the Fe-Co-Sn compound FeCoSn4 (space group #97) was studied in BLYP (remark: doubtful: it includes the strain energy of another functional's geometry), where its ΔE_mix vs. I4/mcm FeSn2 and I4/mcm CoSn2 equals 9.454 meV per atom.

the Fe-Co-Sn compound FeCo3Sn8 (space group #89) was studied in BLYP (remark: doubtful: it includes the strain energy of another functional's geometry), where its ΔE_mix vs. I4/mcm FeSn2 and I4/mcm CoSn2 equals 28.21 meV per atom.